With r2SCAN+U+rVV10, we obtain for monoclinic CsRbNiI4 [#11] an average Bader volume of Cs of 41.5 Å^3, an average Bader volume of Rb of 29.3 Å^3, an average Bader volume of Ni of 15.2 Å^3 and an average Bader volume of I of 52.8 Å^3.

Calculations on monoclinic K3Dy2YO6 [#12] with r²SCAN yield an average Bader volume of K of 18.5 Å^3, an average Bader volume of Dy of 13.8 Å^3, an average Bader volume of Y of 12.7 Å^3 and an average Bader volume of O of 16.0 Å^3.